At the rev-vdW-DF2 level, the reaction Mo(N(CH3)2)4(g) → Mo(s) + 4 HCN(g) + 4 H2(g) + 4 CH3(g) (remark: this method missed its lab check, putting depositions too far uphill) shows a ΔE_elec of reaction of 13.48 eV, a ΔG at 200 °C with each gas at 1 bar of 4.02 eV, a ΔG at 300 °C with each gas at 1 bar of 2.40 eV and a ΔG at 400 °C with each gas at 1 bar of 0.77 eV.